Calculated properties

α-cristobalite SiO<sub>2</sub>(101) with a single-silanol density of 4.9 nm⁻², reaction O-GaMe2* + OH → O-GaMe(CH2)* + H2O (hydrogen abstraction by a radical; following O-H* + GaMe3 → O-GaMe2* + CH4; the grafted Ga is bonded to one O and one OH of the surface), cell area 1.63 nm²; RPBE//r2SCAN+rVV10 (remark: not checked against measurements; no other adsorption site was searched); ΔE<sub>ads</sub> of the pre-reaction complex (negative when bound) -0.28 eV